Computed values

| Formula | Space group | System | Method | Remark | Result |
|---|---|---|---|---|---|
| Ni6PtFe | P4/mmm | +0.5% (110) biaxial strain | EAM (force field) | - | energy relative to the unstrained cell 0.551 meV/atom; mean in-plane stress, positive in tension 1.570 GPa |
| MoWS2Se2 | P-6m2 | under uniaxial strain of +2% in the [1-100] direction | GFN1-xTB (tight binding) | - | energy relative to the unstrained cell 3.421 meV/atom; uniaxial stress, positive in tension 2.957 GPa |
| Ge3Si8C | Cm | under uniaxial strain of -1.5% in the [100] direction | GFN1-xTB (tight binding) | - | energy relative to the unstrained cell 0.842 meV/atom; uniaxial stress, positive in tension -0.794 GPa |
| cubic spinel zinc indate | - | +2% [110] uniaxial strain, lateral dimensions fixed | PET-OMAD-S (machine-learned potential) | - | energy relative to the unstrained cell 3.435 meV/atom; uniaxial stress, positive in tension 4.268 GPa |
| GeSi4C4Sn | Imm2 | -3% (001) biaxial strain | DFT-PBEsol | doubtful | energy relative to the unstrained cell 22.02 meV/atom |
| Ba2ZrTiS6 | P-3m1 | -3.6% biaxial strain in the (11-20) plane, other dimensions held | rev-vdW-DF2 | - | energy relative to the unstrained cell 25.35 meV/atom; mean in-plane stress, positive in tension -4.960 GPa |
| Pd2CeSi2 | I4/mmm | -0.8% (001) biaxial strain | PET-OMat-S (machine-learned potential) | - | energy relative to the unstrained cell 0.892 meV/atom; mean in-plane stress, positive in tension -1.042 GPa |
| GaIn3Sb4 | Amm2 | +3.6% uniaxial strain along [010] | SevenNet-l3i5 (machine-learned potential) | - | energy relative to the unstrained cell 4.921 meV/atom; uniaxial stress, positive in tension 1.254 GPa |
| AlGaInN3 | Cc | +2.4% (100) biaxial strain | PET-OMAD-S (machine-learned potential) | - | energy relative to the unstrained cell 13.59 meV/atom; mean in-plane stress, positive in tension 7.338 GPa |
| NbTiSr2O6 | I4/m | biaxially strained by +3% in the (001) plane, cell otherwise fixed | SevenNet-0 (machine-learned potential) | - | energy relative to the unstrained cell 23.04 meV/atom; mean in-plane stress, positive in tension 9.112 GPa |
| TiTaSi4 | P21/m | +0.5% biaxial strain in the (001) plane | PET-OMAD-S (machine-learned potential) | - | energy relative to the unstrained cell 0.493 meV/atom; mean in-plane stress, positive in tension 1.106 GPa |
| trigonal tellurium | - | -1.5% (10-10) biaxial strain | DFT-PBEsol | - | energy relative to the unstrained cell 3.094 meV/atom; mean in-plane stress, positive in tension -0.998 GPa |